Crystal & Symmetry & System & Functional & Remark & Formation energy with Fermi level in mid gap [eV] \\
\hline
nowackiite (As4Cu6S12Zn3) & - & F_S, site 9b at 0.11 0.36 0.74, in the growth that favours it most & r²SCAN with HSE06 band edges & further charges may be stable & 1.07 \\
Br2Zn & I4_1/acd & V_Br, site 32g at 0.01 -0.0 0.88, in the growth that favours it most & r²SCAN+rVV10 with HSE06 band edges & - & 1.07 \\
ullmannite-type BiIrSe & - & Cl_Se, in the growth that favours it most & r²SCAN with HSE06 band edges & further charges may be stable & 1.26 \\
SnTe & Pnma & V_Te, in the growth that favours it most & r²SCAN+rVV10 with HSE06 band edges & further charges may be stable & 1.42 \\